First-principles data

| formula | theory | remark | ΔE vs. the cubic diamond phase [meV per atom] |
|---|---|---|---|
| bcc tin | HSE | doubtful: it includes the strain energy of another functional's geometry | 169.1 |